First-principles data

Task: estimate the r2SCAN+rVV10 result for zinc-blende MgSe (F-43m, No. 216).
Answer: lattice thermal conductivity along the a axis at room temperature from the Boltzmann transport equation with r2SCAN 25.40 W/(m K), b-axis lattice thermal conductivity at room temperature from the Boltzmann transport equation with r2SCAN 25.40 W/(m K), phonon thermal conductivity along the c axis at room temperature from r2SCAN Boltzmann transport calculations 25.40 W/(m K), phonon MFP at 50% of cumulative κL at room temperature from the Boltzmann transport equation with r2SCAN 84.0 nm, average LTC at room temperature excluding isotope scattering, from r2SCAN Boltzmann transport calculations 27.94 W/(m K) and relative weight of four-phonon processes in the scattering of heat-conducting phonons at room temperature (r2SCAN Boltzmann transport) 16.0 %

Q: What does r²SCAN give for Co4MnS8 (C2/m, No. 12) (remark: without scattering by electrons or spins; metallic, and in good metals electrons carry most of the heat; the lattice part leaves out scattering by electrons, so may be too high)?
A: The lattice thermal conductivity along the a axis at room temperature from the Boltzmann transport equation with r2SCAN is 2.56 W/(m K), the b-axis lattice thermal conductivity at room temperature from the Boltzmann transport equation with r2SCAN is 13.61 W/(m K), the phonon thermal conductivity along the c axis at room temperature from r2SCAN Boltzmann transport calculations is 9.64 W/(m K), the average LTC at room temperature excluding isotope scattering, from r2SCAN Boltzmann transport calculations is 10.55 W/(m K) and the highest principal lattice thermal conductivity (LTC) at room temperature from an r2SCAN phonon BTE calculation is 15.35 W/(m K).